DFT results

Q: What does RPBE//rev-vdW-DF2 give for CH2CCCH/Rh(211) (remark: the same calculation in rev-vdW-DF2 missed its lab check)?
A: The formation energy relative to CH4(g) and H2(g) is 5.23 eV.

Q: What does optB88-vdW//rev-vdW-DF2 give for CHCHCO/Ru(0001) (remark: the same calculation in rev-vdW-DF2 missed its lab check)?
A: The energy of formation from CH4(g), H2O(g) and H2(g) is 2.76 eV.

Q: What does DD-PBE0 give for an interstitial N2 molecule in amorphous In-Zn oxide (In:Zn = 1:2) (at a site beside a void where it rests at charge 0 as an N2 molecule, with N bonded to no metal, and N bonded to In at 2.45 Å, Fermi level at the conduction band minimum, against N2 gas) (remark: a learned potential made the glass; not checked against measurements; without dispersion; one site in one model)?
A: The ΔEf (charge 0) is 1.59 eV.

Q: What does r2SCAN give for N on O's site in amorphous In-Ga oxide (In:Ga = 2:1) (at an O site originally bonded to Ga at 1.92 Å, Ga at 1.94 Å, In at 2.06 Å, Fermi level at the conduction band minimum, against ½N2 and ½O2) (remark: a learned potential made the glass; not checked against measurements, and a related check on crystals missed; a single hole may be bound too weakly; one site in one model)?
A: The ΔEf (charge 0) is 4.15 eV.

Q: What does rev-vdW-DF2 give for CHCO adsorbed on Mo(111) (remark: this method missed its lab check)?
A: The energy of formation from CH4(g), H2O(g) and H2(g) is 1.02 eV.

Q: What does r2SCAN+rVV10//rev-vdW-DF2 give for Ta(NH2)(HI)I adsorbed on N-terminated ε-TaN(10-11) (remark: the same calculation in rev-vdW-DF2 missed its lab check; some starts fell apart, so it may be short-lived)?
A: The formation energy ΔEf with respect to solid tantalum and gaseous HI, NH3 and H2 is -4.22 eV.

Task: estimate the DD-PBE0 result for O interstitial in 2:1:1 (In:Ga:Zn) amorphous In-Ga-Zn oxide (site with a peroxide configuration at q = 0, one O bonded to two In (2.12, 2.22 Å), the other to Zn (2.01 Å) and In (2.16 Å), EF at the CBM, referenced to ½O2) (remark: a learned potential made the glass; not checked against measurements, and a related check on crystals missed; one site in one model).
Answer: ΔEf (charge 0) 0.55 eV and ΔEf (charge -2) -0.88 eV

Task: estimate the r2SCAN result for N occupying the oxygen site in a-InGaZnO4 (host O site with Ga/Zn/In/In neighbours originally at 1.85/2.05/2.16/2.55 Å, EF at CB minimum, w.r.t. ½N2 and ½O2) (remark: a learned potential made the glass; not checked against measurements, and a related check on crystals missed; one site in one model).
Answer: ΔEf (charge +1) 5.40 eV and ΔEf (charge -1) 4.08 eV

Q: What does RPBE//rev-vdW-DF2 give for the Rh(C2H4)Cl2 adsorbate on the Al/Rh-terminated RhAl(110) facet (remark: the same calculation in rev-vdW-DF2 missed its lab check; some starts fell apart, so it may be short-lived)?
A: The formation energy ΔEf with respect to solid rhodium and gaseous CH4, HCl and H2 is 1.38 eV.

Task: estimate the RPBE//rev-vdW-DF2 result for CH3N adsorbed on Al/Sc-terminated Al3Sc(111) (remark: the same calculation in rev-vdW-DF2 missed its lab check).
Answer: energy of formation from CH4(g), NH3(g) and H2(g) 0.54 eV

Task: estimate the DD-PBE0 result for one N atom replacing one O atom in amorphous In-Ga-Zn oxide (In:Ga:Zn atomic ratio 4:1:1) (O site with Ga–O = 2.07 Å and In–O = 2.18, 2.19, 2.20 Å before defect formation, EF = E_CBM, chemical potentials from ½N2 and ½O2) (remark: a learned potential made the glass; not checked against measurements, and a related check on crystals missed; one site in one model).
Answer: ΔEf (charge +1) 5.88 eV and ΔEf (charge -1) 4.30 eV

Q: What does HSE06 give for one N atom replacing one O atom in amorphous In-Ga-Zn oxide (In:Ga:Zn atomic ratio 3:1:1) (relative to half a molecule each of N2 and O2, electron chemical potential at the CBM, O site with original nearest neighbours Zn at 1.91, 1.94 Å and In at 2.10 Å) (remark: a learned potential made the glass; not checked against measurements, and a related check on crystals missed; a single hole may be bound too weakly; one site in one model; may include the glass's own relaxation)?
A: The ΔEf (charge 0) is 4.36 eV.

Q: What does RPBE//rev-vdW-DF2 give for AlH(CH3) on the γ-TiAl(110) surface terminated by Al (remark: the same calculation in rev-vdW-DF2 missed its lab check)?
A: The reaction energy for formation from Al(s) and CH4(g) is 0.02 eV.

Q: What does optB88-vdW//rev-vdW-DF2 give for CHC* on Si-terminated NiSi2(111) (remark: the same calculation in rev-vdW-DF2 missed its lab check)?
A: The formation energy relative to CH4(g) and H2(g) is 3.68 eV.

Q: What does r2SCAN give for an O vacancy near the interface of monoclinic HfO2 with its (001) face on amorphous SiO2 (2.0 Å into the amorphous SiO2 from interface 1, at a site bonded to 2 Si, Fermi level at the VBM of monoclinic HfO2, against O2 molecules) (remark: one site in one model; not checked against measurements)?
A: The ΔEf, charge state +2 is -1.08 eV and the ΔEf, charge state +1 is 2.35 eV.

Task: estimate the DD-PBE0 result for substitutional N on the O site in amorphous Ga-Zn-O (Ga:Zn = 1:1) (relative to half a molecule each of N2 and O2, electron chemical potential at the CBM, O site with original nearest neighbours Ga at 1.84, 1.89 Å and Zn at 1.91 Å) (remark: a learned potential made the glass; not checked against measurements, and a related check on crystals missed; one site in one model).
Answer: ΔEf (charge +1) 6.41 eV and ΔEf (charge -1) 2.67 eV